formula, system, method, remark, isotropic ¹³C hyperfine coupling constant [MHz], ¹³C anisotropic hyperfine parameter b (A∥ = a + 2b) [MHz]
3C-SiC, "interstitial N (N_i), 3C polytype, charge 0, spin 1/2, about C2v symmetry, nucleus: C with 4 Si at 1.90 to 1.92 Å, 3.08 Å from the atom with the most spin, mean of 2 alike", r2SCAN on HSE06 geometries, in a test radical the isotropic part was over 25% off the all-electron value, 6.29, 1.13